Calculated properties

r2SCAN gives cubic SrSnF6(001) in Fm-3m (13.1-Å-thick slab) a γ_surf of 0.31 J m⁻². PBEsol gives monoclinic ScInCrF6(100) in C2 (8.7-Å-thick slab) a γ_surf of 0.30 J m⁻². r2SCAN+D3(BJ)-ATM gives the (110) surface of Rb2Cd2SSe2 in C2/m (8.1 Å film) a γ_surf of 0.40 J m⁻². r2SCAN gives tetragonal Ti2Pd2In(100) in P4/mbm (3.7-Å-thick slab) a γ_surf of 1.66 J m⁻². LDA gives tetragonal Pt5Cu(110) in P4/mmm (7.8-Å-thick slab) (remark: doubtful: it includes the strain energy of another functional's geometry) a γ_surf of 2.38 J m⁻². HISS gives rhombohedral FeNi6(10-11) in R-3 (12.3-Å-thick slab) (remark: doubtful: it includes the strain energy of another functional's geometry) a γ_surf of 1.35 J m⁻². PBEsol predicts that the (100) surface of Mo2N in Pmmn (5.7 Å film) has a γ_surf of 2.82 J m⁻². MACE-MPA-0 (machine-learned potential) gives monoclinic ZrTi3V2C6(110) in C2/m (8.7-Å-thick slab) a γ_surf of 2.47 J m⁻². MACE-MPA-0 (machine-learned potential) gives γ-LiFeO2(001) (6.1-Å-thick slab) a γ_surf of 0.81 J m⁻². r2SCAN gives the (11-20) surface of BaNiCu2 in R-3m (4.2 Å film) a γ_surf of 1.00 J m⁻². PBEsol gives tetragonal SrTiNiAs2(100) in I-4m2 (7.9-Å-thick slab) a γ_surf of 1.18 J m⁻². LDA gives the (311) surface of CaF2 in Fm-3m (6.5 Å film) (remark: doubtful: it includes the strain energy of another functional's geometry) a γ_surf of 1.13 J m⁻². Measurements on CaF2 (Fm-3m) find a surface energy of 0.45 J/m² (experimental). LDA predicts that rhombohedral HgIn4P4S(11-20) in R3m (4.2-Å-thick slab) (remark: doubtful: it includes the strain energy of another functional's geometry) has a γ_surf of 0.60 J m⁻². HSE06 gives hexagonal Sc6RuGa2(10-10) in P-62m (19.8-Å-thick slab) (remark: doubtful: it includes the strain energy of another functional's geometry) a γ_surf of 1.37 J m⁻². SG4 gives rhombohedral Ni3AuBi8(0001) in R-3 (11.2-Å-thick slab) (remark: doubtful: it includes the strain energy of another functional's geometry) a γ_surf of 0.90 J m⁻². PBEsol gives monoclinic Rh3Cu7(110) in C2/m (7.0-Å-thick slab) a γ_surf of 2.17 J m⁻². PBEsol predicts that tetragonal Al(110) in I4/mmm (4.0-Å-thick slab) has a γ_surf of 1.16 J m⁻². In the lab, Al (Fm-3m) shows a mean surface energy of 1.14 J/m² (in ultra high vacuum or helium). HISS gives trigonal IrCo(10-10) in P-3m1 (4.6-Å-thick slab) (remark: doubtful: it includes the strain energy of another functional's geometry) a γ_surf of 2.37 J m⁻². MACE-MPA-0+D3(BJ) (machine-learned potential) predicts that the (11-20) surface of KHBr2 in P63/mmc (5.1 Å film) (remark: doubtful) has a γ_surf of 0.18 J m⁻². EAM (force field) gives the (100) surface of D022 MoNi3 in I4/mmm (5.3 Å film) a γ_surf of 1.84 J m⁻². PBEsol predicts that tetragonal HfZr2Ag(110) in P4/mmm (6.7-Å-thick slab) has a γ_surf of 1.85 J m⁻². EAM (force field) gives tetragonal Pd2NiAu(110) in P4/mmm (3.9-Å-thick slab) a γ_surf of 1.49 J m⁻². PET-MAD-S 1.6 (machine-learned potential) predicts that orthorhombic Y3GaSi3(010) in Imm2 (10.4-Å-thick slab) has a γ_surf of 1.52 J m⁻². LDA predicts that the (010) surface of Mg2TaN3 in C2/m (13.9 Å film) (remark: doubtful: it includes the strain energy of another functional's geometry) has a γ_surf of 3.52 J m⁻². PET-OMat-S (machine-learned potential) gives tetragonal CaNiAgGe(100) in P4/nmm (9.8-Å-thick slab) a γ_surf of 0.68 J m⁻². PET-OMat-S (machine-learned potential) gives orthorhombic Mn3Ga2Al(100) in Cmmm (7.6-Å-thick slab) a γ_surf of 1.49 J m⁻². PET-OMat-S (machine-learned potential) gives the (100) surface of Mn3Si in Pmmn (10.2 Å film) a γ_surf of 1.83 J m⁻². PBEsol gives the (010) surface of MgHgS2 in Cm (7.6 Å film) a γ_surf of 0.39 J m⁻². HSE06 predicts that the (10-10) surface of Sr2Cu3Al6 in P-62m (13.4 Å film) (remark: doubtful: it includes the strain energy of another functional's geometry) has a γ_surf of 0.85 J m⁻². HISS predicts that tetragonal MgZnO2(100) in P-4m2 (11.3-Å-thick slab) (remark: doubtful: it includes the strain energy of another functional's geometry) has a γ_surf of 1.28 J m⁻². PBEsol predicts that eta-AuSn4(001) in Ccce (6.5-Å-thick slab) has a γ_surf of 0.58 J m⁻². r2SCAN+rVV10+SOC predicts that tetragonal Hf2WSi2(101) in P4/mbm (13.0-Å-thick slab) (remark: doubtful: it includes the strain energy of another functional's geometry) has a γ_surf of 2.96 J m⁻².